Computed values

| Compound | Space group | System | Functional | Adsorption energy of COOH by HSE06+D4 [eV] |
|---|---|---|---|---|
| Sc3Hf6Ti3AsTe23 | P3 | (0001) slab | the study of adsorption in HSE06+D4 (starting from r²SCAN's structures) | -1.01 |